Crystal & Case & Theory & Remark & Result \\
\hline
InGaZnO4 (amorphous, low density, 5.24 g/cm³) & Ga atom (neighbours O at 1.82, 1.82 and 1.87 Å; nearest metal Ga at 2.77 Å; 1.57 Å from the defect) with the most spin in its sphere at an O vacancy (charge +1; the missing O was bonded to 2 Ga and 1 Zn; nearest metals Ga at 1.6 Å, Ga at 1.8 Å, Zn at 2.0 Å, Zn at 3.1 Å and Ga at 3.7 Å) & LAK on r²SCAN geometries & a learned potential made the glass; this form is never the stable one in HSE06 & atomic s spin population ρs in the PAW sphere 0.047 electrons; α minus β p-electron population in the atom's PAW sphere 0.087 electrons; d-projected spin population within the atomic PAW sphere 0.018 electrons \\
amorphous phase of In-Ga-Zn-O with 1:2:1 cation stoichiometry & H atom (neighbours Ga at 1.69 Å (which has 4 O), In at 2.23 Å (4 O); nearest O at 2.56 and 2.69 Å) at an O vacancy holding one H (charge 0; as H on metal; the missing O was bonded to 2 In, 1 Ga and 1 Zn; nearest metals In at 1.7 Å, Zn at 1.9 Å, Ga at 2.5 Å, In at 2.7 Å and Zn at 3.9 Å) & r2SCAN meta-GGA & a learned potential made the glass; this form is never the stable one in HSE06 & atomic s spin population ρs in the PAW sphere 0.037 electrons \\